DFT results

compound & space group & system & theory & remark & calculated E_g [eV] \\
\hline
Sc2FeGa4Sn2 & I4/mmm & +0.75% biaxial strain in the (001) plane & PBEsol & - & 0.00 \\
Sc2OS2 & P4/nmm & - & HSE06 & - & 0.51 \\
BaP2HfO6 & R-3m & on the lattice of BaB2HfO6 & LC-ωPBE & doubtful: a control may not isolate what it is meant to, or may not be quite as described & 10.25 \\
Heusler NbCo2Al & Fm-3m & at 8 GPa & HSEsol & - & 0.00 \\
C9H7N3OTe & P-1 & - & LC-ωPBE & - & 8.22 \\
C10H6Cl2N2S2 & P-1 & at 4 GPa & DD-r2SCANH & - & 3.96 \\
Ge2Sn3C3 & Pm & +1.5% uniaxial strain along [100], other dimensions held & HSE06 & - & 0.00 \\
ZrCoZn5 & P4/mmm & -1.6% biaxial strain in the (001) plane & PBEsol & - & 0.00 \\
Cu3AuS2 & R32 & +4.5% uniaxial strain along [0001] & GW (G₀W₀@r2SCAN) & doubtful: the step to a band edge, which was taken from another method's bands, may not hold here & 1.57 \\
Fe2S3 & C2/m & - & LDA & - & 0.00 \\
Lu2SeO5 & Aem2 & - & HSE06+D3(BJ) & - & 4.47 \\
V2CoNi2Si4 & P3m1 & - & SCAN & - & 0.00 \\